zinc blende GaAs | revPBE+D3 | zone-center transverse-optic mode frequency ω_TO 269 cm⁻¹ [measured: zone-centre TO phonon 267 cm⁻¹ (298 K, neutron scattering)]
A15 V₃Si [No. 223] | revPBE+D3 | total magnetic moment per atom 0.00 μ_B/atom